First-principles data

We ran transition-state theory on rev-vdW-DF2//r2SCAN+rVV10 on the reaction [C4H9S]* + HfCl4 → Cl* + [C4H9S]HfCl3 at a full inhibitor layer of butanethiol (bound by BuSH + OH* → C4H9S* + H2O; 2.7 per nm²) on a-TiO2 (4.1 OH/nm²) (lateral cell area 1.46 nm², under 10 Pa of gas) (remark: not checked against measurements; in the adsorbed product the ligand only bridges to the surface; no saddle was found; one patch of a glass that a learned potential made; the product can fall back, so it assumes a further step that takes 1 s; the products lie above the transition state; with estimated vibrations) and found that its log10(net TOF / s⁻¹) at 150 °C, without competing reactions is -5.2, its log10(net TOF / s⁻¹) at 250 °C, without competing reactions is -0.4 and its log10(net TOF / s⁻¹) at 350 °C, without competing reactions is 2.4.
We ran transition-state theory on ωB97M-V//r2SCAN+rVV10 on the reaction Ru(acac)2(CO)2 → Ru(acac)2(CO)* + CO (Ru(acac)2(CO)2 = bis(acetylacetonato)dicarbonylruthenium) on a-SiO2 (4.1 OH/nm²) (lateral cell area 1.45 nm², under 10 Pa of gas) (remark: r2SCAN+rVV10 missed its lab check on sticking probabilities; one patch of a glass that a learned potential made; the slab has a lower form; with estimated vibrations) and found that its log10(net TOF / s⁻¹) at 150 °C, without competing reactions is -8.5, its log10(net TOF / s⁻¹) at 250 °C, without competing reactions is -7.6, its log10(net TOF / s⁻¹) at 350 °C, without competing reactions is -7.0 and its log10(net TOF / s⁻¹) at 450 °C, without competing reactions is -6.5.
We ran transition-state theory on HSE06-D3(BJ)//r2SCAN+rVV10 on the reaction [CHO2]* + MoCl5 → Cl* + [CHO2]MoCl4 at a full inhibitor layer of HCOOH (bound by HCOOH + NH2* → CHO2* + NH3; 4.3 per nm²), less one molecule per cell, on a-Si3N4 slab terminated by NH2 (4.3 nm⁻²) and NH (4.3 nm⁻²) (lateral cell area 1.16 nm², under 10 Pa of gas) (remark: not checked against measurements; an unconfirmed saddle; its edge-sharing tetrahedra may be unusually reactive; one patch of a glass that a learned potential made; the separated products may be too high; the slab has a lower form; with estimated vibrations) and found that its log10(net TOF / s⁻¹) at 250 °C, without competing reactions is -5.3, its log10(net TOF / s⁻¹) at 400 °C, without competing reactions is -4.2 and its log10(net TOF / s⁻¹) at 550 °C, without competing reactions is -3.5.
We ran transition-state theory on optB88-vdW//r2SCAN+rVV10 on the reaction O-H* + HfCp2Me2 → O-Hf(C5H5)Me2* + CpH (HfCp2Me2 = bis(cyclopentadienyl)dimethylhafnium) on amorphous HfO2 with 6.7 OH per nm² (1.19 nm² cell, gas at 10 Pa) (remark: r2SCAN+rVV10 missed its lab check on sticking probabilities; one patch of a glass that a learned potential made; with estimated vibrations) and found that its log10(net TOF / s⁻¹) at 150 °C, without competing reactions is -3.4, its log10(net TOF / s⁻¹) at 250 °C, without competing reactions is -2.5, its log10(net TOF / s⁻¹) at 350 °C, without competing reactions is -2.5 and its log10(net TOF / s⁻¹) at 450 °C, without competing reactions is -2.5.